First-principles data

* Cd4S3Se [P3m1], neutral Cu at an interstitial site (Cu_i), 32-atom simulation cell, with respect to the elemental phases: r2SCAN E_form 2.08 eV
* Zn3SSeTe [P3m1], neutral Zn vacancy defect (Vac_Zn) (next to 4 Te), 36-atom simulation cell, with respect to the elemental phases: PBE E_form 1.42 eV
* Hf2SSe2Te [P3m1], neutral Se-on-Te antisite, 24-atom cell, from the pure elements: r2SCAN+D3(BJ) E_form -0.91 eV
* face-centered cubic elemental ruthenium, neutral interstitial Ru (Ru_i), 36-atom simulation cell, with respect to the elemental phases: PBEsol E_form 6.35 eV